formula; case; theory; remark; result
Si dangling bond back-bonded to three C atoms near the interface of SiO2 on the polar faces of 4H-SiC (model 3); 0.6 Å into the 4H-SiC from interface 1, the Si face, (0001), of 4H-SiC against SiO2, total charge 0, reaction: Si-H → bare Si + H on a nearby anion; HISS; "one path at one site in one model; the same calculation in HSE06 missed its lab check"; "forward energy barrier 3.54 eV; Ea,rev 0.13 eV; energy difference between final and initial states, E_f − Ei 3.41 eV"
Si dangling bond back-bonded to three O atoms near the SiO2/Si(110) interface; 4.3 Å into the amorphous SiO2 from interface 2, total charge 0, reaction: Si-H + HF → Si-F + H2; RPBE; "one path at one site in one model; the reactants have a lower arrangement; not checked against measurements"; "forward energy barrier 1.19 eV; energy difference between final and initial states, E_f − Ei -1.30 eV"
Ge dangling bond with mixed back-bonding (two O, one Ge) near GeO2-covered Ge(001), model 2; 1.1 Å into the amorphous GeO2 from interface 1, total charge 0, reaction: Ge• + NH3 → Ge-NH2 + H; HISS; "one path at one site in one model; the bonds that change differ from those named; the released atom ends up bonded, not free; a carrier stays in the bands, so the reacting atoms have another charge; not checked against measurements"; "forward energy barrier 1.63 eV; Ea,rev 1.13 eV; energy difference between final and initial states, E_f − Ei 0.51 eV"
an As dangling bond (backed by one As, one Ga and one In) near the interface of Al2O3 on As-terminated In0.5Ga0.5As(001); 1.3 Å into the In0.5Ga0.5As from interface 1, the upper As-terminated (001) face of In0.5Ga0.5As against Al2O3, total charge 0, reaction: As-H + NH3 → As-NH2 + H2; HSE06; "one path at one site in one model; may include a change elsewhere in the stack; not checked against measurements"; "forward energy barrier 2.17 eV; Ea,rev 1.00 eV; energy difference between final and initial states, E_f − Ei 1.18 eV"
Si dangling bond (Ge, O, Si back bonds) near the interface in HfO2/SiO2/Si0.5Ge0.5(001) strained to match Si; 0.4 Å into the Si0.5Ge0.5 from interface 4, the lower (001) face of Si0.5Ge0.5 against SiO2, total charge 0, reaction: Si-H + H′2 → Si-H′ + HH′; RPBE; "one path at one site in one model; the same calculation in HSE06 missed its lab check"; forward energy barrier 2.29 eV
dangling bond on a Si atom back-bonded to two Si atoms and one O atom near the HfO2/SiO2/Si(001) interface (model 2); 0.5 Å into the Si from interface 4, the lower (001) face of Si against SiO2, total charge 0, reaction: Si-H → H in one of that atom's back bonds; HISS; "one path at one site in one model; the same calculation in HSE06 missed its lab check"; "forward energy barrier 2.26 eV; Ea,rev 0.16 eV; energy difference between final and initial states, E_f − Ei 2.10 eV"
Si₂Ge≡Ge• centre near the SiO2/relaxed Si0.5Ge0.5(001) interface; 1.4 Å into the Si0.5Ge0.5 from interface 1, total charge 0, reaction: Ge• + H2O → Ge-OH + H; LC-ωPBE; "one path at one site in one model; the released atom ends up bonded, not free; not checked against measurements"; "forward energy barrier 1.73 eV; Ea,rev 1.02 eV; energy difference between final and initial states, E_f − Ei 0.71 eV"